crystal; symmetry; system; functional; remark; result
single Rh atom on suspended single-layer 1T-SnS2 with one V_S in the top face; -; -; rev-vdW-DF2 on r2SCAN+rVV10 geometries; not checked against measurements; energy barrier for passing through the monolayer from its lowest-energy site 2.36 eV
pair of neutral Be and Cs atoms in vacuum; -; lowest-energy state found, classical scattering from the repulsive branch, as a function of c.m. collision energy; scalar-relativistic CCSD(T); not checked against measurements; "momentum-transfer cross section at 100 eV 2.95 Å²; momentum-transfer cross section at 300 eV 1.50 Å²; momentum-transfer cross section at 1000 eV 0.647 Å²; momentum-transfer cross section at 3000 eV 0.262 Å²"
low-cristobalite SiO2(101) with 4.9 single silanol groups per square nanometre; -; "reaction O-SiMe3* + SiCl4 → O-SiCl3* + SiMe3Cl (inhibitor's displacement; following O-H* + SiMe3(NMe2) → O-SiMe3* + HNMe2; the grafted Si is bonded to one O of the surface), slab model with a 1.63 nm² lateral cell"; transition-state theory on rev-vdW-DF2//r2SCAN+rVV10; not checked against measurements; "log10(rate/s⁻¹) per free site from the gas at 1 Torr, 100 °C -34.1; log10(rate/s⁻¹) per free site from the gas at 1 Torr, 200 °C -27.0; log10(rate/s⁻¹) per free site from the gas at 1 Torr, 300 °C -22.4; log10(rate/s⁻¹) per free site from the gas at 1 Torr, 400 °C -19.1; log10 of the rate constant in s⁻¹ from the adsorbed state at 100 °C -27.4; log10 of the rate constant in s⁻¹ from the adsorbed state at 200 °C -19.5"
a-InGaZnO4 with a surface OH coverage of 6.9 per nm²; -; "reaction [C6H6N]* + MoO2Cl2 → Cl* + [C6H6N]MoO2Cl at a full inhibitor layer of aniline (bound by aniline + OH* → C6H6N* + H2O; 4.3 per nm²), less one molecule per cell,, 1.16 nm² of surface per supercell"; r2SCAN+rVV10; "an unconfirmed saddle; one patch of a glass that a learned potential made; the slab has a lower form"; "reacting Mo-N distance at the transition state 2.41 Å; reacting Cl-Zn distance at the transition state 2.30 Å; reacting Mo-Cl distance at the transition state 2.60 Å; reacting N-Zn distance at the transition state 2.37 Å"
AlN; P6_3mc; B4 structure, shear plane (0001), shear direction [1-100], other stresses relaxed to a constant 2 GPa hydrostatic tension, stress and strain as increments from the hydrostatic state; r2SCAN meta-GGA; -; "volumetric strain at a shear strain of 1.4% 0.0 %; volumetric strain at a shear strain of 3.5% 0.0 %; volumetric strain at a shear strain of 7% 0.0 %; volumetric strain at a shear strain of 10.5% -0.1 %; volumetric strain at a shear strain of 14% -0.3 %; volumetric strain at a shear strain of 17.5% -0.5 %"
gaseous Hf(EtCp)(NMe2)2; -; name: bis(dimethylamido)(ethylcyclopentadienyl)hafnium; ωB97X-D3(BJ); -; ∠N–Hf–N 114 degrees
aqueous-phase [Al(HCO3)(OH)(H2O)4]+; -; "octahedral, singlet, ligand bound by 1 O, protonated at O; ligand, in any protonation state: carbonate"; ωB97M-V/SMD//B3LYP-D4 with no outer waters; -; "HOMO energy level (E_HOMO) -10.849 eV; E_LUMO (possibly a diffuse state) 0.416 eV; ΔG_solv (implicit solvent) -344.7 kJ mol⁻¹; electric dipole moment with respect to the center of mass 5.64 D"
reaction [Pd(OH)5(H2O)]⁻(aq) ⇌ [Pd(OH)6]²⁻(aq) + H⁺(aq); -; -; DLPNO-CCSD(T)/CBS//B3LYP-D4 plus ωB97M-V/SMD solvation with no outer waters and a literature proton hydration energy; "the same calculation in ωB97M-V/SMD missed its lab check; the method's mean absolute error on like measurements is 4.4 log units"; pKa (25 °C) 11.5